Calculated properties

[rev-vdW-DF2//r2SCAN+rVV10] Ge(110), with one H on each top Ge atom, after adsorbing 4.4 O per nm², removal of one surface atom as Ge(g), 1.36 nm² cell (remark: not checked against measurements; an upper bound): removal energy (at the easiest site found, with any ligands taken from the surface) = 6.15 eV
[RPBE] isolated S adatom on Ni(100): distance to the nearest Ni atom (at the easiest hop's saddle) = 2.10 Å, height above the clean surface's outermost atom (at the easiest hop's saddle) = 1.70 Å, Bader charge (at the easiest hop's saddle) = -0.49 e, magnitude of its Hirshfeld spin moment (at the easiest hop's saddle) = 0.16 μB
[RPBE//rev-vdW-DF2] reaction NiCp(NO)* → Ni(cyclo[CCHCHCHCH])(NO)* + H* on Ni-terminated δ-Ni2Si(100) (axes b < a < c) precovered with 15.3 Si per nm², cell cross-section 1.05 nm^2 (remark: a lower path, on which other bonds change too, may exist; it binds differently on the clean surface): energy of the transition state less that on the clean surface, both relative to the gas = 1.63 eV
[DFT-r2SCAN] Ti₂CN in No. 141, diffusion of interstitial sodium, chemically ordered alloy: Bader charge of Na (at the transition state) = 0.74 e, magnetic moment of Na (at the transition state) = 0 μB, relaxation volume (at the transition state) = 20.0 Å³, shortest Na-N distance (at the transition state) = 1.84 Å, shortest Na-C distance (at the transition state) = 2.00 Å, shortest Na-Ti distance (at the transition state) = 2.05 Å
[DD-PBE0 on HSE06 geometries] wurtzite gallium mononitride, manganese-boron pair (Mn_Ga–B_Ga), charge -1, spin 5/2, about C1 symmetry, nucleus: Ga with 4 N at 1.90 to 1.96 Å, 3.24 Å from the atom with the most spin: quadrupole coupling eQVzz/h of ⁶⁹Ga = -12.9 MHz, net spin on the atom (in its Voronoi cell) = 0.010 electrons
[PBEsol + non-self-consistent spin-orbit coupling on rescaled r2SCAN geometries] OsSi (osmium monosilicide) in No. 221, freestanding 2.91 nm (110) film, 14-monolayer film, J ∥ [1-10], 300 K (remark: not checked against measurements): ballistic conductance per width (Fermi level shifted by -0.2 eV) = 15.9 G₀/nm, ballistic conductance per width (Fermi level shifted by -0.1 eV) = 13.3 G₀/nm, ballistic conductance per width (Fermi level shifted by +0.1 eV) = 10.3 G₀/nm, ballistic conductance per width (Fermi level shifted by +0.2 eV) = 10.7 G₀/nm
[DFT-r2SCAN] zinc-blende gallium monophosphide, vacancy-tellurium pair (V_P–Te_P), charge state +2 (remark: such values missed their lab check, which had only other elements; one k-point can split like atoms by about 0.3 eV): initial-state Ga 2p binding-energy shift from the perfect crystal (one atom 4.4 Å from the defect's centre) = 0.76 eV, initial-state P 2p binding-energy shift from the perfect crystal (mean over 2 atoms 5.0 Å from the defect's centre) = 0.41 eV, initial-state P 2p binding-energy shift from the perfect crystal (one atom 5.1 Å from the defect's centre) = 0.69 eV, initial-state P 2p binding-energy shift from the perfect crystal (one atom 5.5 Å from the defect's centre) = 0.59 eV
[r2SCAN+rVV10] Al₂SiO₅ in non-crystalline form, one Ne atom, most stable site in a single supercell, center 2.59 Å from the nearest unperturbed host atom, shortest guest–host distance d(Ne–O) = 2.64 Å (remark: not checked against measurements; a learned potential made the glass): solution energy (from the free gas, negative if bound) = -0.06 eV, zero-point correction to the solution energy = 0.02 eV
[PBE0-D3(BJ)//ωB97X-D3(BJ)] gas-phase electron-impact dissociative ionization GaCl₂(NiPr₂) + e⁻ → NiPr₂⁺ (rearranged) + GaCl₂ + 2e⁻ (remark: not checked against measurements): thermochemical threshold energy at 0 K = 7.64 eV
[PW6B95-D3(BJ)//ωB97X-D3(BJ)] gas-phase abstraction NbH3Cp2 + NH2 → NbH2Cp2 + NH3 (remark: the same calculation in ωB97M-V missed its lab check on transition metals' reaction enthalpies): reaction enthalpy at 298 K = -190.8 kJ/mol
[r2SCAN molecular dynamics] amorphous SiO₂ with Si-CH₃ at a density of 4.1 nm⁻², one impact of a neutral 15 eV Ar atom, θ = 0°, aim point 0.1 Å from the topmost Si atom, impact parameters 1.28 Å to H at 1.7 Å above the top and 1.40 Å to C at 0.8 Å above the top, T = 0 K, depth positive below the host's topmost atom and negative above (remark: one trajectory, not a mean; a learned potential made the glass): distance from the projectile to its nearest atom (at 46.3 fs) = 1.79 Å, distance from the projectile to its nearest atom (at 68.8 fs) = 2.46 Å, distance from the projectile to its nearest atom (at 86.8 fs) = 3.29 Å, distance from the projectile to its nearest atom (at 104.5 fs) = 2.90 Å, distance from the projectile to its nearest atom (at 139 fs) = 2.92 Å, distance from the projectile to its nearest atom (at 155.5 fs) = 3.41 Å
[DFT-HSE06] wurtzite aluminium nitride, oxygen-carbon pair (O_N–C_N), charge +1, spin 1/2, about C1 symmetry, nucleus: N with 4 Al at 1.86 to 1.94 Å, 3.08 Å from the atom with the most spin: principal ¹⁴N hyperfine value (smallest in size) = 3.41 MHz, principal ¹⁴N hyperfine value (middle in size) = 3.45 MHz, principal ¹⁴N hyperfine value (largest in size) = 12.2 MHz, core-polarization part of the isotropic ¹⁴N hyperfine coupling = -2.75 MHz
[r2SCAN-D4//ωB97X-D3(BJ)] gas-phase formation of MoH(CH₂CHCH₂)₃ and CH₂CHCH₂SiH₂SiH₃ from Mo(CH₂CHCH₂)₄ and Si₂H₆ via ligand exchange (remark: not checked against measurements): reaction enthalpy at 298 K = 38.2 kJ/mol
[RPBE ΔSCF on r2SCAN+rVV10 geometries] Ru(0001) surface with a 1/4 ML p(2×2) oxygen adlayer in hcp hollow sites, C atom (in C13H17HfO; bonded to 3 H and C; 1.7 Å above the adsorbate-free surface's top heavy atom) of reacted Hf(MeCp)2Me(OMe) (split into C13H17HfO (on O) and CH3 (on Ru)), adsorbate coverage of 0.57 per nm² (remark: its lab check passed, but had no case like this; other products may be lower): core-level C 1s binding energy (from the Fermi level, calibrated to one measured line) = 284.50 eV
[harmonic transition-state theory on r2SCAN+rVV10//rev-vdW-DF2] CHCCHCO* dissociation into CHCCH* and CO* on Rh(100) (remark: the same calculation in rev-vdW-DF2 missed its lab check on barriers): log10 of the forward rate constant in s⁻¹ (200 °C) = 6.6, log10 of the forward rate constant in s⁻¹ (300 °C) = 7.7, log10 of the forward rate constant in s⁻¹ (400 °C) = 8.5, log10 of the backward rate constant in s⁻¹ (300 °C, per site at unit coverages) = 0.5, log10 of the reaction probability per collision from the gas (300 °C) = 0.0
[PBEsol on HSE06 geometries] SiO₂/4H-SiC(11-20), Si vacancy with added 2 H (charge 0; 2.1 Å into the 4H-SiC from the interface; nearest its centre are H at 0.8 Å, H at 0.9 Å and C at 1.8 Å) in a stack (remark: atoms' shifts narrowly missed their lab check; one small model of the interface): initial-state C 1s binding-energy shift caused by the defect (one atom 3.7 Å from the defect's centre) = -0.03 eV
[DFT-HSE06] a Ge vacancy near the interface of pseudomorphic Si0.5Ge0.5 on Si(001), 2.1 Å into the Si0.5Ge0.5 from interface 1, at a site bonded to 4 Si (remark: one site in one model; a nearby site is lower; a lower state of another sort isn't counted; not converged with the cell's size; this method missed its lab check): effective correlation energy U (charge -1) = 0.00 eV
[HSE06-D3(BJ)//r2SCAN+rVV10] hydroxylated hexagonal La2O3(0001), with 10.0 OH per nm², reaction OH* + MeOH → OMe* + H2O (surface group's replacement), 1.20 nm² cell (remark: not checked against measurements; a higher saddle may lie on the way; the barrier may be largely the molecule's release from another site; the saddle covers only part of the step): activation barrier (from the adsorbed state) = 0.69 eV, transition-state energy (relative to the separated reactants) = -0.39 eV, reverse barrier (from the adsorbed products) = 0.11 eV, overall barrier (largest rise from any state to a later one, desorption included) = 0.95 eV
[RPBE//r2SCAN+rVV10] Cl-terminated m-HfO₂(-111) (9.2 Cl nm⁻²), reaction Hf* + 4 Cl* + 4 NH3(g) → Hf vacancy + Hf(NH2)4(g) + 4 HCl(g) at a top Hf atom (originally bonded to 4 O and 3 Cl), 1.31 nm^2 surface supercell (remark: r2SCAN+rVV10 missed its lab check on which materials etch; includes the strain of a crowded layer; may include a rearrangement of the surface): overall reaction energy per atom removed = 1.69 eV
[G0W0@ωB97X-D3(BJ)//ωB97X-D3(BJ)] gaseous ZrCp(NMe2), name: (cyclopentadienyl)(dimethylamido)zirconium (remark: not checked against measurements): binding energy of occupied level 1 (counted from the highest, with levels of like energy grouped) = 5.6 eV, binding energy of occupied level 2 (counted from the highest, with levels of like energy grouped) = 5.9 eV, binding energy of occupied level 3 (counted from the highest, with levels of like energy grouped) = 8.0 eV, binding energy of occupied level 4 (counted from the highest, with levels of like energy grouped) = 8.8 eV, binding energy of occupied level 5 (counted from the highest, with levels of like energy grouped) = 9.1 eV, binding energy of occupied level 6 (counted from the highest, with levels of like energy grouped) = 10.7 eV
[r2SCAN on r2SCAN+rVV10 geometries] W(110), with half a layer of O in threefold hollows (2×1), adsorbed product of the step InMe3 → InMe2* + Me*, coverage 0.88 per nm² (remark: the product may have lower forms): work function with the adsorbate = 4.53 eV
[DFT-r2SCAN] As-doped β-Ga₂O₃ (C2/m, 1.67% of Ga sites substituted, 6.3×10²⁰ cm⁻³), dopants: neutral and periodic, site neighbors: 6 O, lattice: undoped r2SCAN, site symmetry: m, SOC: off (remark: not checked against measurements; another form is close in energy, and other methods may prefer it): theoretical mean energy of the As s level in the gap (above the valence band edge) = 1.55 eV, theoretical bottom of the As s level in the gap (above the valence band edge) = 1.49 eV, theoretical top of the As s level in the gap (above the valence band edge) = 1.57 eV, filling of the As s level in the gap = 100 %, share on As of the As s level in the gap = 28 %
[transition-state theory on rev-vdW-DF2//r2SCAN+rVV10] BaF₂(111), ligand transfer F* + BCl3 → Cl* + BFCl2, which hands Cl to a top Ba atom (originally bonded to 7 F), 1.48 nm^2 surface supercell (remark: r2SCAN+rVV10 missed its lab check on barriers; a lower path may exist; the products lie above the transition state; the saddle may be that of another motion): log10 of the rate constant of crossing the barrier in s⁻¹ (from the adsorbed state, 150 °C) = 8.4, log10 of the rate constant of crossing the barrier in s⁻¹ (from the adsorbed state, 250 °C) = 9.3, log10 of the rate constant of crossing the barrier in s⁻¹ (from the adsorbed state, 350 °C) = 10.0
[DFT-r2SCAN] wurtzite GaN co-doped with Zn (12.5% of cation sites) and Ge (12.5% of cation sites), single-domain, fully relaxed Ga₃₆Zn₆Ge₆N₄₈ supercell, one special quasi-random structure (remark: the same calculation in r2SCAN+rVV10 missed its lab check): piezoelectric constant d33 = 2.4 pm/V, piezoelectric constant d31 = -1.3 pm/V, piezoelectric constant d15 = -3.0 pm/V, piezoelectric constant d33,f of a clamped film (along c) = 1.74 pm/V